Formula & Space group & Case & Theory & Phonon frequency at 50% of cumulative κ$_{lat}$ (grain size 100 nm) [cm^-1] & Phonon frequency at 90% of cumulative κ$_{lat}$ (grain size 100 nm) [cm^-1] \\
\hline
magnesium tin telluride MgSnTe$_2$ & P3m1 & for T = 300 K & r²SCAN+rVV10 & 38 & 73 \\
TiPN$_3$ & Amm2 & for T = 600 K & r2SCAN & 186 & 550 \\
CuRu$_2$(P$_2$O$_7$)$_2$ & P-1 & for T = 600 K & r2SCAN & 78 & 257 \\
europium holmium tantalum oxide Eu$_2$HoTaO$_6$ & P2$_1$/c & for T = 600 K & r2SCAN & 60 & 255 \\